Compound & Symmetry & Functional & Result & expt. \\
\hline
PdPtAgSn & F-43m & r²SCAN & unscreened Drude plasma frequency ħω_p 7.51 eV; plasmonic quality factor −ε$_1$/ε$_2$ at 633 nm 0.80; solar-weighted absorptance of an optically thick sample 30 %; T$_{lum}$ (film thickness 10 nm) 49 %; mean interband ε″ (800–2500 nm) 13 & - \\
BaCdGeS$_4$ & Fdd2 & HSE & computed smallest direct gap 3.79 eV; computed SOC-corrected band gap 3.76 eV & band gap = 2.58 eV (orthorhombic) \\